Calculated properties

1. amorphous Si$_{3}$N$_{4}$ with areal densities of 4.3 × 10¹⁴ NH$_{2}$/cm² and 4.3 × 10¹⁴ NH/cm², Si atom (in C3H9Si; bonded to 3 C, and to N of the surface) of reacted SiHMe3 (split into C3H9Si (on N) and H (on Si)), coverage 0.86 × 10¹⁴ cm⁻²: r²SCAN+rVV10 (remark: one small patch, and a learned potential made the glass; the surface is metastable, as it has a lower form; other products may be lower) length of the shortest silicon–carbon bond 1.87 Å, length of the longest silicon–carbon bond 1.89 Å, silicon–nitrogen bond distance to the surface 1.73 Å, height h above the top non-H atom of the adsorbate-free slab 1.3 Å
2. bixbyite In$_{2}$O$_{3}$, Co-on-In substitution, global-minimum configuration found for each charge state: DD-r²SCAN (remark: its two charges lie on unlike sites or axes; not checked against measurements) charge-state transition level (0/1-) referenced to the VBM 2.57 eV, pressure dependence of the (0/-1) level above E$_{V}$, d(E$_{T}$ − E$_{V}$)/dP 28 meV/GPa, pressure coefficient of the energy separation from the (0/-1) level up to the CBM 8 meV/GPa